First-principles data

formula & symmetry & theory & result \\
\hline
Cu2MnSiSe4 & I-42m, #121 & r2SCAN meta-GGA & calculated least direct gap 1.16 eV \\
GaCrF4 & C2/c, #15 & r2SCAN+U & quadrupole coupling size (Cr) 11.8 MHz; highest NQR line (Cr) 5.93 MHz \\
MnCoGa2 & P4/mmm, #123 & r2SCAN meta-GGA & bulk modulus 117 GPa \\
V5Te8 & P-3m1 & r2SCAN+rVV10 & plasma frequency 1.46 eV; rms Fermi velocity 1.65 ×10⁵ m/s; resistivity times mean free path 54.6 ×10⁻¹⁶ Ω m²; lowest plasma frequency 1.34 eV; highest plasma frequency 1.51 eV; resistivity times mean free path along best axis 47.7 ×10⁻¹⁶ Ω m² \\